At the r2SCAN level, a Ga atom (neighbours O at 1.83, 1.86, 1.91 and 1.93 Å; nearest metal Ga at 2.72 Å; 2.26 Å from the defect) at an O vacancy (charge +2; the missing O was bonded to 3 Ga; nearest metals Ga at 1.8 Å, Ga at 2.3 Å, Ga at 2.4 Å, Ga at 2.5 Å and In at 3.5 Å) in amorphous In-Ga oxide (In:Ga = 1:5) (remark: not checked against measurements; a learned potential made the glass; without the cell's charged background, about 0.2 eV higher per unit of positive charge; with the core hole its sign may differ) shows an initial-state gallium 1s core-electron binding energy minus its mean value in the film without defects of 1.02 eV and an initial-state chemical shift of the Ga 1s XPS binding energy from the same atom's defect-free value of 0.78 eV.